Within BEEF-vdW, the (101) face of CaCo₂Sn₂ [I4/mmm] (3.9 Å film) (remark: doubtful) is found to have an E_vac − E_F of 4.44 eV.
The (10-10) surface of Zr3Ir2PdAl3 [P-62m] (18.5 Å film) was studied in BEEF-vdW, where its E_vac − E_F equals 4.12 eV.
The (0001) face of Mo₂V₂W [R-3m] (17.7 Å film) was studied in r2SCAN, where its E_vac − E_F equals 3.90 eV.
The (110) face of FePdRhZn [F-43m] (8.4 Å film) was studied in HSE06, where its E_vac − E_F equals 4.35 eV.
Within HSEsol, a slab cut parallel to the (100) plane of Fe₃Ir₈ (about 8 Å thick ({510} on the underlying cubic axes)) (remark: doubtful) is found to have an E_vac − E_F of 5.05 eV.
The (11-20) face of AsAuCa [P-6m2] (19.5 Å film) was studied in PBEsol, where its E_vac − E_F equals 3.93 eV.
Within PBEsol, the (11-20) surface of Zr4CN3 [P-3m1] (6.4 Å film) is found to have an E_vac − E_F of 3.55 eV.
Within PBEsol, the (11-20) face of C₂HfTaV [R3m] (9.3 Å film) is found to have an E_vac − E_F of 3.42 eV.
Within HSEsol, a (001) film of Au5Ag6Ga (about 12 Å thick ({110} on the underlying tetragonal axes)) is found to have an E_vac − E_F of 4.65 eV.
Within HSE06, the (11-20) surface of Ti4CP2N [P-3m1] (6.3 Å film) is found to have an E_vac − E_F of 4.14 eV.
A slab cut parallel to the (110) plane of InY₂Zn (about 10 Å thick) was studied in PBEsol, where its E_vac − E_F equals 3.69 eV.
Within HSE06, the (100) face of CuRh₃ [I4/mmm] (7.5 Å film) is found to have an E_vac − E_F of 5.06 eV.
The (100) face of AgAs₂Sc [P4/nmm] (9.6 Å film) was studied in HSE06, where its E_vac − E_F equals 4.62 eV.
The (110) surface of LiTaRuSi [F-43m] (10.6 Å film) was studied in HSE06, where its E_vac − E_F equals 3.81 eV.
Within r2SCAN, a slab cut parallel to the (010) plane of Al₃CuRu₂ (about 12 Å thick ({110} on the underlying cubic axes), with Co for the outermost Ru) (remark: doubtful) is found to have an E_vac − E_F of 4.72 eV.
The (100) surface of BaCuGa3 [I4mm] (4.4 Å film) was studied in r2SCAN, where its E_vac − E_F equals 3.28 eV.